{"compound": "KBiTi2O6 (potassium bismuth titanium oxide)", "space_group": "#225", "system": "at 6 GPa", "method": "PBE+SOC", "calculated bandgap energy [eV]": 1.13, "lab value": "K0.5Bi0.5TiO3 (alloy, P4mm) at ambient pressure: optical gap = 3.01 eV (ceramic, direct, (αhν)^2 plot, UV-visible Tauc plot)"}
{"compound": "Au2SO4", "system": "sheet", "method": "HSE03", "calculated bandgap energy [eV]": 2.82}